Calculated properties

| crystal | method | remark | thermochemical threshold Eth(0 K) [eV] |
|---|---|---|---|
| the gas-phase dissociative ionization e⁻ + Cr(C2H4)(CO)4 → Cr(C2H4)(CO)3 + CO⁺ + 2 e⁻ | r2SCAN-D4//ωB97X-D3(BJ) | not checked against measurements | 15.72 |